First-principles data

Formula & Space group & Case & Theory & Remark & Result \\
\hline
Al(acac)(CH3) adsorbed on Al/Cu-terminated θ-CuAl2(101) & - & acac: acetylacetonate & rev-vdW-DF2 & this method missed its lab check & reaction energy to form it from solid aluminum and gaseous CH$_{4}$, H$_{2}$O and H$_{2}$ 2.78 eV \\
bare a-Al$_{2}$O$_{3}$ surface & - & surface Al atom (bonded to 3 O, and to Cl of the adsorbate; 0.5 Å below the adsorbate-free surface's top heavy atom) beside intact adsorbed AlCl3, adsorbed at an areal density of 0.90/nm² & HSE06 ΔSCF on r2SCAN+rVV10 geometries & its lab check passed, but had no case like this; one small patch, and a learned potential made the glass; partly dissociated, with a bond stretched by over 18%; its calibration, in a metal, may not carry over; a bond of the surface opens & BE(Al 2p3/2) relative to E$_{vac}$ of the surface prior to adsorption (single-line experimental calibration) 80.75 eV \\
AuAl$_{2}$ (purple plague) & Fm$\bar{3}$m, No. 225 & self-supporting film (orientation (100), thickness 2.9 nm), 19 atomic layers thick, Al-terminated top and bottom, current in the [011] direction at 300 K, site-projected within atomic spheres & r2SCAN meta-GGA & - & fraction of the ballistic conductance carried by surface states (more than 75% of their weight within 5 Å of the surface) 15 % \\
(2×1) Si(100) with one chlorine atom chemisorbed on each atom of the surface dimers & - & etch step (*Si)SiCl3 + H2O(g) → *SiH + SiCl3(OH)(g) (H2O breaking the last Si-Si back bond; once the site has reacted with 2 Cl2), 1.18 nm² supercell & HSE06-D3(BJ)//r2SCAN+rVV10 with a CCSD(T) cluster correction & r2SCAN+rVV10 missed its lab check on barriers; includes the strain of a crowded layer; the saddle covers only part of the step; the saddle may be that of another motion & barrier height ΔE‡ above the adsorbed pre-reaction complex 0.70 eV; transition-state energy relative to the separated reactants 0.61 eV; max(E$_{later}$ − E$_{earlier}$) over all pairs of states on the reaction pathway, desorption included 0.70 eV \\
WHCl$_{4}$ + H$_{2}$ → WH$_{2}$Cl$_{3}$ + HCl (gas-phase protonolysis) & - & - & ωB97M-V//ωB97X-D3(BJ) (ωB97X-V for some structures) & - & Eckart-barrier tunneling enhancement factor at the highest saddle point at 100 °C 1.5; Eckart-barrier tunneling enhancement factor at the highest saddle point at 200 °C 1.3; Eckart-barrier tunneling enhancement factor at the highest saddle point at 300 °C 1.2; Eckart-barrier tunneling enhancement factor at the highest saddle point at 400 °C 1.1 \\
first transition state in the aqueous cleavage of the Si-Si bond of SiH(OH)-Si on an edge of a ten-atom cage cut from silicon and capped with H, as on a (100) face (a cluster model of silicon) by water (helped by H3PO4) & - & 3 further explicit waters, etchant at 1 mol/L, associative path; at this point: Si-O forms and 2 H transfers & ωB97M-V/SMD//B3LYP-D4 & - & Wiberg bond order (WBO) of the silicon–silicon bond to the leaving group 0.77; q$_{IAO}$(central Si) 0.89 e; net atomic charge of the leaving Si from IAO population analysis -0.13 e; Wiberg bond index of the forming Si–O bond 0.38 \\
a-Ga-Zn-O (cation ratio Ga:Zn = 1:5) & - & O atom (neighbours Ga at 1.85 Å (which has 4 O), Zn at 1.94 Å (4 O), Zn at 1.99 Å (4 O); 2.36 Å from the defect) at an O vacancy (charge +2; the missing O was bonded to 1 Ga and 2 Zn; nearest metals Zn at 2.0 Å, Zn at 2.7 Å, Ga at 2.7 Å, Zn at 2.8 Å and Zn at 3.0 Å), broadened by 1 eV, energy scale aligned to the experimental peak of ZnO & r2SCAN with half a core hole & not checked against measurements; a learned potential made the glass; includes a lasting rearrangement of the glass & maximum cross-section σ$_{max}$ of the 1st of 3 O K-edge absorption peaks 0.82 Mb; O K-edge absorption cross section at the 2nd of 3 peaks 0.99 Mb; oxygen K-edge X-ray absorption cross section at peak 3 of 3 0.67 Mb \\
hydroxylated (101) face of α-cristobalite (SiO$_{2}$) bearing 4.9 Q³ silanols per nm² & - & etch step (*O)ZrF3 + HF(g) → *OH + ZrF4(g) (HF breaking the last Zr-O back bond; once the site has reacted with 2 HF; Zr in place of the reacting Si atom; the site also has a dative bond to *OH), 1.63 nm² supercell & HSE06-D3(BJ)//r2SCAN+rVV10 & - & calculated E$_{gap}$ (thin slab, incl. surface states, before reaction) 7.63 eV; energy of the highest occupied state of the initial slab, referenced to vacuum -9.45 eV; E$_{LUMO}$ − E$_{vac}$ of the slab before reaction -1.83 eV; calculated band gap E$_{g}$ of the thin slab after reaction (surface states included, any gas-phase product removed) 7.45 eV; top of the slab's occupied states relative to vacuum at the end of the step, with any evolved gas removed -8.79 eV; vacuum-aligned lowest unoccupied level of the product slab, free of gaseous products -1.34 eV \\
AlN (aluminum nitride) & - & Ru$_{Al}$, charge -1, spin 1, about C3v symmetry, nucleus: Al with 4 N at 1.86 to 1.93 Å, 3.21 Å from the atom with the most spin, mean of 3 alike & HSE06 hybrid DFT & the ground state is unsure & ²⁷Al quadrupolar coupling constant 4.71 MHz; asymmetry parameter η 0.82; spin-up minus spin-down electron count in the atom's Voronoi cell 0.003 electrons; net s-electron spin within the atom's projector augmented-wave sphere 0.001 electrons; local p-channel spin population (PAW-sphere projection) 0.001 electrons \\
h-boron nitride & P6$_{3}$/mmc, No. 194 & (C$_{N}$ + C$_{N}$) complex, at the measured lattice, charge -1, spin 1/2, about C2v symmetry, nucleus: C with 3 B at 1.48 to 1.50 Å, part of the defect and with the most spin, mean of 2 alike & r2SCAN on HSE06 geometries & in a test radical the isotropic part was over 25% off the all-electron value & ¹³C Fermi contact term a 36.9 MHz; ¹³C anisotropic hyperfine parameter b (A∥ = a + 2b) 31.7 MHz \\
Ti$_{5}$Si$_{3}$ (pentatitanium trisilicide) & P6$_{3}$/mcm, No. 193 & Mn$_{5}$Si$_{3}$-type, uniaxial tension along [2$\bar{1}$$\bar{1}$0], other stress components relaxed & r2SCAN meta-GGA & run without spin, though a magnetic state lies lower at the highest stress & interatomic distance of the most elongated Ti-Si neighbor pair at 0% strain in tension 2.560 Å; interatomic distance of the most elongated Ti-Si neighbor pair at 1% strain in tension 2.579 Å; interatomic distance of the most elongated Ti-Si neighbor pair at 2.5% strain in tension 2.608 Å; interatomic distance of the most elongated Ti-Si neighbor pair at 5% strain in tension 2.657 Å; interatomic distance of the most elongated Ti-Si neighbor pair at 7.5% strain in tension 2.707 Å; interatomic distance of the most elongated Ti-Si neighbor pair at 10% strain in tension 2.759 Å \\
ZnO (zinc oxide) & - & Ni$_{i}$, charge state +2, 2 unpaired electrons, free-carrier scattering neglected, defect concentration 1 × 10²⁰ cm⁻³ & r2SCAN + T-matrix and Boltzmann transport & this method missed its lab check on dopants that give free carriers; the defect's scattering is probably a little low; leaves out scattering by the defect's spin or reorientation & average defect scattering rate of 1.5 THz phonons from the force-constant difference alone 4.6 ns⁻¹; average defect scattering rate of 2 THz phonons from the force-constant difference alone 58 ns⁻¹; average defect scattering rate of 3 THz phonons from the force-constant difference alone 78 ns⁻¹; average defect scattering rate of 4 THz phonons from the force-constant difference alone 95 ns⁻¹ \\
bare GaP (110) surface & - & reaction As (adatom) + P (top layer) → As (top layer) + P (adatom) (incorporation of an adatom), 1.25 nm² surface cell & r2SCAN+rVV10 & - & change in the cell's outward dipole (with As in the top layer, and the P atom that it displaced as an adatom nearby, from the slab with As as an adatom) -0.03 e Å \\
parallel bilayer of CdI2-type CaBr2 midway between AbC AbC and AbC BcA stacking & - & stacking listed bottom to top, anions in uppercase & DFT-LDA & not checked against measurements & interlayer sliding energy measured from the AbC AbC registry 13.89 meV per unit cell; vdW gap d$_{vdW}$ (atomic plane to atomic plane) 3.140 Å \\
Mo substituting for Si at the (211) twin boundary in C11b WSi2 & - & substituting on the most compressed Si site, one solute atom per 0.85 nm² & r2SCAN meta-GGA & not checked against measurements & impurity segregation energy with respect to a substitutional lattice site in bulk WSi$_{2}$ (negative if bound) -1.85 eV \\
cleavage of Si-O in Si(CH$_{2}$OH)(OH)$_{2}$-OSiH$_{3}$ by HF in water, Si(CH$_{2}$OH)(OH)$_{2}$-OSiH$_{3}$ being a cluster model of either a low-k film or a silane monolayer & - & 3 extra explicit H2O, [etchant] = 1 M, associative pathway & ωB97M-V/C-PCM//B3LYP-D4 & this method missed its lab check & Gibbs energy of activation at 25 °C taken as the largest increase from the reactants or any preceding minimum 63.5 kJ/mol; per-bond log10 TST rate (rate in s⁻¹) for 1 M etchant at T = 25 °C 1.7 \\
V$_{2}$AlC (vanadium aluminum carbide) & P6$_{3}$/mmc, No. 194 & Ag$_{C}$ & r2SCAN meta-GGA & - & Ag site moment, m(Ag) 0 Bohr magnetons; relaxation volume 22.1 Å3; closest Ag-V contact 2.28 Å; closest Ag-Al contact 2.81 Å \\
(CH$_{3}$)$_{3}$CNH$_{2}$ on Rh(111) with 3.0 preadsorbed PF$_{3}$ per nm² & - & 1.01 nm² surface supercell & rev-vdW-DF2 & this method missed its lab check on clean surfaces & ΔE$_{ads}$ (negative for stable adsorption) -1.68 eV; ΔΔE_ads vs. clean surface (positive = weaker binding) -0.24 eV \\
a-InGaZnO (In:Ga:Zn = 3:2:1) & - & In atom (with a share of the trapped electrons; neighbours O at 2.18, 2.21, 2.23 and 2.32 Å; nearest metal In at 3.19 Å; 1.69 Å from the defect) at an O vacancy (charge 0; the missing O was bonded to 3 In; nearest metals In at 1.7 Å, In at 2.0 Å, In at 2.3 Å, Ga at 3.0 Å and Ga at 3.5 Å) & LAK ΔSCF on r2SCAN geometries & not checked against measurements; a learned potential made the glass & In 3d core-level binding energy shift relative to the In average in the defect-free film -0.37 eV \\
bilayer of ZrSSe (S-Zr-Se from the bottom) in AbC CaB stacking & - & stacking listed bottom to top, anions in uppercase & optB86b-vdW & not checked against measurements; sensitive to the choice of valence shells & interlayer sliding energy measured from the AbC AbC registry 82.37 meV per unit cell; vdW gap d$_{vdW}$ (atomic plane to atomic plane) 3.525 Å \\
Si impurity in a Σ13 [$\bar{1}$11](431) symmetric tilt boundary of BCC W & - & number of solute atoms per unit GB area = 0.98 nm⁻² & RPBE & the same calculation in r2SCAN missed its lab check & min. E$_{seg}$, E(most stable segregation site) − E(most stable site in bulk W) -1.08 eV \\
gaseous SnCl2(OEt) & - & name: dichloro(ethoxo)tin & G0W0@ωB97X-D3(BJ)//ωB97X-D3(BJ) & not checked against measurements & binding energy of occupied level 19 counted down from the HOMO, degenerate levels counted once 17.2 eV; binding energy of occupied level 20 counted down from the HOMO, degenerate levels counted once 20.8 eV; binding energy of occupied level 21 counted down from the HOMO, degenerate levels counted once 24.4 eV; binding energy of occupied level 22 counted down from the HOMO, degenerate levels counted once 24.8 eV; binding energy of occupied level 23 counted down from the HOMO, degenerate levels counted once 25.1 eV; binding energy of occupied level 24 counted down from the HOMO, degenerate levels counted once 30.6 eV \\
octafluorocyclobutane adsorbed on chlorinated monoclinic HfO2(-111), with 2.3 terminal Cl and 6.9 bridging Cl per nm² & - & intact molecule, surface coverage 0.76 nm^-2 & r2SCAN+rVV10 & - & surface distortion energy 0.00 eV; ΔE$_{def}$ of the adsorbate 0.00 eV; interaction term of the adsorption energy, with adsorbate and surface in their deformed geometries -0.36 eV; nonlocal dispersion component of E$_{ads}$ -0.29 eV \\
HfZrO4 & Pc & C on O's site next to W on Hf's site, polar orthorhombic phase, Hf and Zr in alternate (001) planes, charge +1, spin 1/2, on the O site with 2 Hf and 1 Zr at a mean 2.11 Å, about C1 symmetry, nucleus: O with 1 Hf at 2.14 Å, 2 Zr at 2.17 to 2.30 Å, 1 W at 2.18 Å and 1 O at 2.44 Å, 2.59 Å from the atom with the most spin & HSE06 hybrid DFT & this charge is never the stable one & ¹⁷O principal hyperfine coupling constant (smallest in magnitude) -20.5 MHz; intermediate-magnitude principal value of the ¹⁷O hyperfine tensor -21.0 MHz; largest-magnitude principal value of the ¹⁷O hyperfine tensor -53.9 MHz; core spin-polarisation contribution to A$_{iso}$(¹⁷O) 8.37 MHz \\